Computed values

Crystal, Space group, System, Functional, Remark, Result, experiment
AlGa₃O₆, "Cm, #8", -1% [010] uniaxial strain, PBEsol, -, cell volume per atom 10.2 A^3/atom, -
zinc-blende GaN, "F4̄3m, #216", -, RPBE, -, CBM effective mass 0.16 m₀, "electron mass = 0.15 m_e (zincblende, band edge)"
Co6ZrSiGe5, P6mm, at 2.5 GPa, PBE, -, cell volume per atom 12.9 A^3/atom, -
TiZrBa₂O₆, "Amm2, #38", -, MS2, doubtful: it includes the strain energy of another functional's geometry, enthalpy of formation -3.38 eV/atom, -